Within DFT (r2SCAN), CsNaPbO3 [Cmcm] is found to have a m_h* along c of 0.97 m₀ and a hole effective mass along a of 2.5 m₀.

Tl3YBi2S6 [C2/m] was studied in r²SCAN+rVV10, where its valence-band hole effective mass at an angle of 7° to c equals 0.66 m₀, its m* of holes at 7° from the normal to (100) equals 1.0 m₀ and its b-axis hole mass m_h,b equals 1.1 m₀.

LaWN3 [R3c] was studied in DFT (r2SCAN), where its hole effective mass in the ab plane equals 1.4 m₀ and its m_h* along c equals 1.4 m₀.

Cd2SnGeP4 [I-4] was studied in DFT (r2SCAN), where its hole effective mass in the ab plane equals 0.50 m₀ and its m_h* along c equals 0.32 m₀.

Within DFT (r2SCAN), Pb3(AsO4)2 (lead orthoarsenate) [R-3m] is found to have a hole effective mass in the ab plane of 2.6 m₀ and a m_h* along c of 1.3 m₀.

Within r²SCAN+U+rVV10, CoSnF6·6H2O [P-1] is found to have a m_h* (8° from a) of 27 m₀.

Within DFT (r2SCAN), CsLiZnS2 [I-4m2] is found to have a hole effective mass in the ab plane of 1.6 m₀ and a m_h* along c of 3.7 m₀.

Within DFT (r2SCAN), HoMo2SbO9 [C2/c] is found to have a m_h* (15° from a) of 6.6 m₀ and a m_h* (15° from c*) of 17 m₀.